First-principles data

optB86b-vdW gives VTa₂Si₆ in No. 69 a near-Fermi-level density of states (DOS, window half-width ≈ 0.2 eV) of 0.340 states/eV per atom.
DFT (PBEsol) gives TiTaO₄ in No. 65 a near-Fermi-level density of states (DOS, window half-width ≈ 0.2 eV) of 0.509 states/eV per atom, a spin polarization around the Fermi energy of 59.15 % and a max. atomic spin moment m_s of 0.611 μ_B.
DFT (PBE) gives HfTi₂Si₂ in No. 139 (under biaxial strain of +2.4% in the (110) plane, other dimensions fixed) a near-Fermi-level density of states (DOS, window half-width ≈ 0.2 eV) of 0.717 states/eV per atom and an average in-plane stress (tensile positive) of 7.313 GPa.
DFT (PBEsol) gives SrNbPS₆ in No. 149 (fixed SrNbSbS₆ cell) (remark: doubtful) a near-Fermi-level density of states (DOS, window half-width ≈ 0.2 eV) of 0.197 states/eV per atom.